{"compound": "CuPt-ordered Ga₀.₅Al₀.₅As", "method": "Boltzmann equation in r²SCAN", "fractional contribution of intermode tunnelling to κph at T = 300 K from the phonon Boltzmann equation in r2SCAN [%]": 0.15, "anisotropy factor κ_lat(max)/κ_lat(min) at T = 300 K from the BTE with the r2SCAN meta-GGA": 1.18, "r2SCAN BTE phonon thermal conductivity κph in the direction of poorest heat conduction at 300 K [W/mK]": 39.22, "mean phonon Γ/ω at 300 K (r2SCAN BTE) [%]": 0.31, "average κL (r2SCAN, 300 K) [W/mK]": 43.9, "experiment": "Ga0.5Al0.5As (alloy, F-43m): thermal conductivity 11 W/(m K) (alloy)"}
{"compound": "Ag₂ZnSiTe₄", "space_group": "I4̄", "method": "Boltzmann equation in r²SCAN", "fractional contribution of intermode tunnelling to κph at T = 300 K from the phonon Boltzmann equation in r2SCAN [%]": 6.85, "anisotropy factor κ_lat(max)/κ_lat(min) at T = 300 K from the BTE with the r2SCAN meta-GGA": 1.06, "r2SCAN BTE phonon thermal conductivity κph in the direction of poorest heat conduction at 300 K [W/mK]": 1.21, "mean phonon Γ/ω at 300 K (r2SCAN BTE) [%]": 3.76, "average κL (r2SCAN, 300 K) [W/mK]": 1.26}